Simulation summary

1. monoclinic hafnium oxide in #14, pair made of O-site F and a F interstitial, charge -1, spin 1/2, on the O site with 3 Hf at a mean 2.08 Å, about C1 symmetry, nucleus: Hf with 6 O at 2.12 to 2.23 Å and 2 F at 2.30 to 2.65 Å, with the most spin: DD-PBE0 on HSE06 geometries (remark: hardly checked against measurements for such a metal; the orbital term is left out, and may be large; the isotropic part lacks core polarization) Hf-177 isotropic HFCC -11.9 MHz, ¹⁷⁷Hf anisotropic hyperfine parameter b (A∥ = a + 2b) 7.04 MHz